Calculated properties

When Na3Rb2CsI6 (C2/m) is calculated with r2SCAN+rVV10, the Rb NQCC (absolute value) is 7.60 MHz and the highest zero-field quadrupole resonance frequency of the Rb nuclei is 3.81 MHz. We ran DFT (r2SCAN) on PbCuSm (P63mc) (remark: 4f levels left out) and found that its calculated band gap including spin-orbit coupling is 0.00 eV.